First-principles data

Formula; Space group; Functional; Result
cobalt manganese nitride Co₃MnN₄; No. 121; r²SCAN; "local magnetic moment on Mn -1.33 μB; local magnetic moment on N 0.03 μB"
yttrium iron silicide YFe₁₁Si; No. 12; r²SCAN; "local magnetic moment on Y -0.35 μB; local magnetic moment on Si -0.13 μB"
ordered MnSb₀.₅As₀.₅; No. 187; r²SCAN; "local magnetic moment on Mn 3.84 μB; local magnetic moment on Sb -0.19 μB; local magnetic moment on As -0.15 μB"
BaSn2VF8; P-1; r2SCAN+U; local magnetic moment on V 2.27 μB
cesium lithium vanadium fluoride Cs₂LiVF₆; No. 12; r2SCAN+U; local magnetic moment on V 1.52 μB
La-Ru-Al compound La₂Ru₃Al; No. 194; r²SCAN; "local magnetic moment on La -0.09 μB; local magnetic moment on Ru 0.79 μB; local magnetic moment on Al -0.03 μB"
C₄H₁₄CuK₂N₆O₈; No. 14; r2SCAN+rVV10; local magnetic moment on Cu 0.65 μB
GaCr2Ti2S8; Imm2; r²SCAN; "local magnetic moment on Cr 2.68 μB; local magnetic moment on Ti 0.45 μB"
rubidium lanthanum plutonium oxide Rb₃La₃PuO₈; No. 166; r²SCAN; local magnetic moment on Pu 3.57 μB
sodium thallium iridium oxide Na₂Tl₂IrO₆; No. 12; r²SCAN; local magnetic moment on Ir 0.50 μB
rubidium molybdenum bromide RbMoBr₆; No. 15; r2SCAN+U+rVV10; local magnetic moment on Mo 1.09 μB
VMo₂Te₄Se₂; No. 156; r2SCAN+rVV10; local magnetic moment on V 1.19 μB
Co-Rh-Ir compound Co₁₄RhIr; No. 123; r²SCAN; "local magnetic moment on Rh 0.91 μB; local magnetic moment on Ir 0.80 μB"
Ca-La compound Ca₅La; No. 123; r²SCAN; local magnetic moment on La 0.60 μB
Li₆CuB₄O₁₀; No. 2; r²SCAN; local magnetic moment on Cu 0.69 μB
VCrRuGa; F-43m; r²SCAN; "local magnetic moment on V -1.09 μB; local magnetic moment on Cr 2.66 μB; local magnetic moment on Ru 0.31 μB"
Ni-Pd-Cu compound Ni₂PdCu₆; No. 187; r²SCAN; local magnetic moment on Ni 0.40 μB
Zr2V3Fe; R-3m; r²SCAN; "local magnetic moment on V 0.70 μB; local magnetic moment on Fe -1.85 μB"
Ta6MnSn2; P-62m; r²SCAN; local magnetic moment on Mn 1.29 μB
Rb3Sr2PuO6; C2/m; r2SCAN+U; local magnetic moment on Pu 2.83 μB
sodium uranium zirconium selenide NaUZrSe₄; No. 74; r2SCAN+rVV10; "local magnetic moment on U 2.45 μB; local magnetic moment on Zr 0.20 μB"
rubidium sodium manganese bromide Rb₄NaMn₃Br₁₂; No. 229; r2SCAN+U+rVV10; local magnetic moment on Mn 4.36 μB
Fe-Pt-Cu compound FePt₂Cu; No. 139; r²SCAN; "local magnetic moment on Fe 3.44 μB; local magnetic moment on Pt 0.34 μB; local magnetic moment on Cu 0.05 μB"
calcium zinc ruthenium oxide Ca₂ZnRuO₆; No. 12; r²SCAN; local magnetic moment on Ru 1.10 μB
Ba₂NpO₂(PO₄)₂; No. 12; r²SCAN; local magnetic moment on Np 0.80 μB
iron niobium fluoride FeNbF₆; No. 2; r2SCAN+U; "local magnetic moment on Fe 3.46 μB; local magnetic moment on Nb -0.48 μB"
vanadium gallium silicide V₆GaSi; No. 200; r²SCAN; local magnetic moment on V 0.27 μB
AgMn4Se8; F-43m; r²SCAN; "local magnetic moment on Ag -0.08 μB; local magnetic moment on Mn 3.55 μB"
La₇NBr₁₂; No. 148; r2SCAN+rVV10; local magnetic moment on N -0.08 μB
Ca-Y-Co-Ga compound CaY₂Co₄Ga₂; No. 12; r²SCAN; "local magnetic moment on Ca -0.06 μB; local magnetic moment on Y -0.12 μB"
Y-Sc-Pt compound Y₅Sc₄Pt₄; No. 87; r²SCAN; local magnetic moment on Sc 0.14 μB
copper cobalt manganese telluride CuCoMnTe₃; No. 11; r2SCAN+rVV10; "local magnetic moment on Co -1.88 μB; local magnetic moment on Mn 3.90 μB"